DFT results

With BEEF-vdW, we obtain for Ti2Cu3Ga [Cmmm] an average volume per atom of 14.5 Å³/atom.